We ran r2SCAN+U on Ba5Gd8Co4O21 (space group I4/m) and found that its distance to the next valence band of its spin is 0.00 eV. When Ti5PdPt4 (space group P4/mmm) is calculated with DFT (r2SCAN), the formation energy is -0.90 eV/atom. When InBiSr2Se5 (space group Cmc21, orthorhombic) is calculated with r2SCAN+rVV10, the elastic constant (C11) is 89.7 GPa, the elastic constant (C12) is 24.1 GPa, the elastic constant (C13) is 35.4 GPa, the elastic constant (C22) is 64.4 GPa, the elastic constant (C23) is 32.4 GPa and the elastic constant (C33) is 62.3 GPa. When ZnAcKS3 (space group P21/m, monoclinic) is calculated with r2SCAN+rVV10, the mean electron effective mass is 0.51 m_e. When Ni4TiZr2As4 (space group Pm, monoclinic) is calculated with DFT (r2SCAN), the field gradient Vzz (Ti) is -3.57 ×10²¹ V/m², the field gradient's asymmetry (Ti) is 0.94, the quadrupole coupling size (Ti) is 21.3 MHz and the highest NQR line (Ti) is 4.13 MHz. When MnNi6Ga5 (space group Cmmm) is calculated with DFT (r2SCAN), the mean Bader basin volume (Mn) is 10.7 Å³, the mean Bader basin volume (Ni) is 12.2 Å³ and the mean Bader basin volume (Ga) is 12.0 Å³. When Sc5Y (space group P-62m, hexagonal) is calculated with DFT (r2SCAN), the log moment slope with log volume is 0.01 and the hydrostatic bulk modulus is 53.3 GPa. We ran DFT (r2SCAN) on Sn3Au (space group I-42m, tetragonal) and found that its interband ε2 (3 eV) is 11 and its interband ε2 (5 eV) is 3.6. We ran DFT (r2SCAN) on MnRh4AuGa2 (space group P4/mmm) and found that its plasma frequency is 4.25 eV, its rms Fermi velocity is 4.11 ×10⁵ m/s, its resistivity times mean free path is 13.7 ×10⁻¹⁶ Ω m², its lowest plasma frequency is 3.79 eV, its highest plasma frequency is 4.46 eV and its resistivity times mean free path along best axis is 12.1 ×10⁻¹⁶ Ω m². When Rh2KO4 (space group Pm, monoclinic) is calculated with DFT (r2SCAN), the plasma frequency is 1.52 eV, the rms Fermi velocity is 1.80 ×10⁵ m/s, the resistivity times mean free path is 41.9 ×10⁻¹⁶ Ω m², the lowest plasma frequency is 0.16 eV, the highest plasma frequency is 2.15 eV and the resistivity times mean free path along best axis is 21.7 ×10⁻¹⁶ Ω m². When Pa2RhTl3Se6 (space group C2/m, monoclinic) is calculated with r2SCAN+rVV10, the mean Bader basin volume (Tl) is 27.5 Å³, the mean Bader basin volume (Rh) is 18.6 Å³, the mean Bader basin volume (Pa) is 19.7 Å³ and the mean Bader basin volume (Se) is 27.3 Å³. We ran DFT (r2SCAN) on Ag7BaF12 (space group Im-3, cubic) and found that its electrons per atom (filled shells, Ag 4d) is 9.7, its band centre from the Fermi level (filled shells, Ag 4d) is -2.05 eV, its electrons per atom (filled shells, Ba 5p) is 6.0, its band centre from the Fermi level (filled shells, Ba 5p) is -11.15 eV, its electrons per atom (filled shells, F 2p) is 5.7 and its band centre from the Fermi level (filled shells, F 2p) is -4.13 eV.